First-principles data

When electron-impact ion-pair formation from gas-phase Nb(CH(CH3)2)F$_{4}$, e⁻ + Nb(CH(CH3)2)F$_{4}$ → NbF$_{4}$⁻ + (CH3)2CH⁺ + e⁻ is calculated with r2SCAN-D4//ωB97X-D3(BJ) (remark: not checked against measurements), the thermodynamic threshold energy at 0 K is 8.18 eV. When an O atom (bonded to 3 Ga; 3.85 Å from the defect) (the lower in coupling of 2 such) at an O vacancy (charge +2; the missing O was bonded to 3 Ga; nearest metals Ga at 1.7 Å, Ga at 2.1 Å, Ga at 2.8 Å, Ga at 3.1 Å and Ga at 3.6 Å) in Ga$_{2}$O$_{3}$ in the amorphous phase is calculated with LAK on r2SCAN geometries (remark: such values missed their lab check; a learned potential made the glass; includes a lasting rearrangement of the glass), the ¹⁷O quadrupolar coupling constant C_Q is 5.08 MHz.